Task: estimate the LAK on r2SCAN geometries result for a Zn atom (bonded to 4 O; 2.09 Å from the defect) at an O vacancy with one H 3.5 Å away (charge -1; as H on metal; the missing O was bonded to 2 Ga and 1 Zn; the metals nearest to the vacant site are Ga at 1.3 Å, Ga at 1.8 Å, Zn at 2.1 Å, Ga at 3.2 Å and Ga at 3.5 Å) in amorphous Ga-Zn oxide (Ga:Zn = 2:1) (remark: such values missed their lab check; a learned potential made the glass; metals trap two of the electrons).
Answer: quadrupole coupling C_Q of ⁶⁷Zn -18.1 MHz

Q: What does r2SCAN give for a Zn atom (bonded to 4 O at 1.93 to 1.99 Å) in amorphous In-Ga-Zn-O (In:Ga:Zn = 2:1:3) (defect-free, quenched sample 5) (remark: such values missed their lab check; a learned potential made the glass)?
A: The quadrupole coupling C_Q of ⁶⁷Zn is -8.1 MHz and the field-gradient asymmetry η is 0.48.

Q: What does LAK on r2SCAN geometries give for a Zn atom (with a share of the trapped electrons; neighbours O at 1.94 and 2.06 Å; nearest metal Zn at 2.43 Å; 2.04 Å from the defect) at interstitial H (charge -1; as a hydroxyl; nearest metals Zn at 2.0 Å, Zn at 2.3 Å, Zn at 2.5 Å, Zn at 2.5 Å and Zn at 2.8 Å) in amorphous indium-zinc oxide (1:5 In:Zn) (remark: such values missed their lab check; a learned potential made the glass; it may ionize in a larger cell; metals trap two of the electrons, and in HSE06 such forms are almost never as stable as charge +1)?
A: The quadrupole coupling C_Q of ⁶⁷Zn is 41.5 MHz and the field-gradient asymmetry η is 0.82.

Task: estimate the r2SCAN result for a Zn atom (bonded to 4 O at 1.92 to 2.12 Å) in amorphous Ga-Zn oxide (Ga:Zn = 1:1) (defect-free, quenched sample 7) (remark: such values missed their lab check; a learned potential made the glass).
Answer: quadrupole coupling C_Q of ⁶⁷Zn -20.5 MHz and field-gradient asymmetry η 0.68

Q: What does r2SCAN give for a Zn atom (bonded to 4 O; 2.73 Å from the defect) at an O vacancy with one H 2.5 Å away (charge -1; as H on metal; the missing O was bonded to 1 In and 3 Zn; the metals nearest to the vacant site are In at 1.6 Å, Zn at 1.8 Å, Zn at 1.8 Å, Zn at 2.1 Å and In at 3.4 Å) in amorphous indium-zinc oxide (1:2 In:Zn) (remark: such values missed their lab check; a learned potential made the glass; it may ionize in a larger cell; metals trap two of the electrons, and in HSE06 such forms are almost never as stable as charge +1)?
A: The quadrupole coupling C_Q of ⁶⁷Zn is 23.9 MHz and the field-gradient asymmetry η is 0.83.

Q: What does LAK on r2SCAN geometries give for a Zn atom (bonded to 4 O; 2.53 Å from the defect) at interstitial H (charge -1; as a hydroxyl; nearest metals Zn at 2.4 Å, Zn at 2.5 Å, Zn at 2.6 Å, Zn at 2.6 Å and Zn at 2.8 Å) in amorphous gallium-zinc oxide (1:5 Ga:Zn) (remark: such values missed their lab check; a learned potential made the glass; it may ionize in a larger cell; metals trap two of the electrons, and in HSE06 such forms are almost never as stable as charge +1; includes a lasting rearrangement of the glass)?
A: The quadrupole coupling C_Q of ⁶⁷Zn is 26.6 MHz.

Task: estimate the HSE06 on r2SCAN geometries result for a Zn atom (with a share of the trapped electrons; neighbours O at 1.85, 1.85 and 1.99 Å; nearest metal Ga at 2.83 Å; 2.65 Å from the defect) at an O vacancy (charge 0; the missing O was bonded to 4 Zn; nearest metals Zn at 1.6 Å, Zn at 1.8 Å, Zn at 1.9 Å, Zn at 2.6 Å and Ga at 3.5 Å) in amorphous In-Ga-Zn-O (In:Ga:Zn = 1:3:6) (remark: such values missed their lab check; a learned potential made the glass).
Answer: quadrupole coupling C_Q of ⁶⁷Zn 50.1 MHz and field-gradient asymmetry η 0.89

Task: estimate the HSE06 on r2SCAN geometries result for a Zn atom (bonded to 4 O; 3.91 Å from the defect) (the lower in coupling of 2 such) at an O vacancy (charge +2; the missing O was bonded to 1 Ga and 3 Zn; nearest metals Ga at 2.1 Å, Zn at 2.3 Å, Zn at 2.4 Å, Zn at 2.5 Å and Zn at 3.2 Å) in amorphous gallium-zinc oxide (1:2 Ga:Zn) (remark: such values missed their lab check; a learned potential made the glass).
Answer: quadrupole coupling C_Q of ⁶⁷Zn -9.5 MHz